Task: estimate the PBE result for a (0 0 1) slab of rocksalt zirconium(IV) carbide (space group Fm-3m) (9.3 Å film).
Answer: density of states N(E) averaged over approximately E_F ± 0.2 eV 0.154 states/eV per atom

Task: estimate the revPBE result for a neutral missing vanadium atom (site 1 of 3) in Ga3 N8 V3 (space group Pm) (28-atom cell, from the pure elements) (remark: doubtful: it includes the strain energy of another functional's geometry).
Answer: defect formation enthalpy ΔH_f 8.1 eV

Q: What does LDA give for the (0001) surface of Cs (space group P63/mmc) (17.6 Å film)?
A: The calculated electronic band gap is 0.0 eV.
As measured, bulk Cs (bcc, Im-3m) has a band gap of 0 eV (a metal, no gap).

Task: estimate the LDA result for a neutral N vacancy (site 3 of 4) in Al5InN6 (space group P2/m) (24-atom cell, from the pure elements) (remark: doubtful: it includes the strain energy of another functional's geometry).
Answer: defect formation enthalpy ΔH_f 4.5 eV

Q: What does PBEsol give for a carbon-on-nitrogen substitution (next to 2 In and 4 Sc) in ordered Sc0.75In0.25N (space group I4/mmm) (6.25% C)?
A: The calculated occupied-unoccupied gap is 0.000 eV.

Q: What does PBE give for the (001) surface of NaTl (space group Fd-3m) (3.7 Å film)?
A: The workfunction is 2.3 eV.

Q: What does r2SCAN+D3(BJ)-ATM+SOC give for a neutral Zr vacancy (3-fold site) in Zr2S3Te (space group P3m1) (24-atom cell, from the pure elements) (remark: doubtful: it includes the strain energy of another functional's geometry)?
A: The defect formation enthalpy ΔH_f is 4.4 eV.

Task: estimate the PBEsol result for a boron-on-nitrogen substitution (next to 6 Ti) in C1 N1 Ti1 Zr1 (space group R3m) (12.5% B).
Answer: density of states N(E) averaged over approximately E_F ± 0.4 eV 0.285 states/eV per atom

Task: estimate the MACE-MPA-0 (machine-learned potential) result for a neutral Zn vacancy (site 3 of 4) in MgCdZn4O6 (space group P3m1) (36-atom cell, from the pure elements).
Answer: defect formation enthalpy ΔH_f 4.7 eV

Task: estimate the r2SCAN+D3(BJ) result for a (11-20) slab of ordered Sn0.5Ge0.25Si0.25 (space group R3m) (4.3 Å film, hydrogen-capped).
Answer: electron affinity χ 3.0 eV

Task: estimate the HSE06+D3(BJ)-ATM result for a 2D sheet of beta-indium(II) selenide (space group P63/mmc) (1 layer).
Answer: ionization potential (IP) 6.5 eV

Q: What does rev-vdW-DF2 give for the neutral hafnium self-interstitial in Hf1 N1 W1 (space group P31m) (27-atom cell)?
A: The density of states N(E) averaged over approximately E_F ± 0.4 eV is 0.365 states/eV per atom.

Task: estimate the PBE result for a chlorine-on-selenium substitution (next to 3 Hf) in Hf1 Se4 Sn1 (space group P-3m1) (1 in 16) (remark: doubtful).
Answer: net spin magnetic moment per cell 0.316 Bohr magnetons and highest spin magnetic moment among all atomic sites 0.047 Bohr magnetons

Task: estimate the PBE result for the (010) surface of ZrSiN2O (space group Cc) (8.6 Å film).
Answer: electron affinity χ 3.5 eV

Q: What does PBEsol give for Ir1 O4 Ru1 (space group Cmmm) (under -1.5% of biaxial strain in the (100) plane ({110} on the underlying tetragonal axes))?
A: The density of states N(E) averaged over approximately E_F ± 0.4 eV is 0.487 states/eV per atom.

Q: What does LDA give for a (0001) slab of Mo2 O1 P2 (space group R-3m) (6.2 Å film)?
A: The average nearest-neighbor distance is 2.034 Å, the film thickness measured between the outermost atomic centers is 4.637 Å and the minimum atomic pair distance r_min is 1.808 Å.